La2IrBr2 in #164 by r2SCAN+rVV10 -> net moment 0.0 μB per atom
eulytite-type bismuth germanate by HSE06 -> net moment 0.0 μB per atom
Cs2CrVCl6 in #12 by r2SCAN+U (remark: the magnetic order is undecided) -> net moment 0.1 μB per atom
CuNi3O4 in #65 by r2SCAN (remark: the magnetic order is undecided) -> net moment 0.0 μB per atom
MnWI5 in C2/m by r2SCAN+U+rVV10 -> net moment 0.0 μB per atom
ScZrCoZn in #216 by PBE -> net moment 0.0 μB per atom
Na2Rh3CuB4 in #21 by r2SCAN -> net moment 0.0 μB per atom
Li5Fe6P6 in #35 by r2SCAN -> net moment 0.0 μB per atom
VMoO5F in #6 by r2SCAN+rVV10 -> net moment 0.0 μB per atom
BiGaO3 in R3c by r2SCAN+rVV10 -> net moment 0.0 μB per atom
RbZnNiF6 in #74 by r2SCAN+U -> net moment 0.0 μB per atom
MnFeBeB in #31 by r2SCAN -> net moment 1.0 μB per atom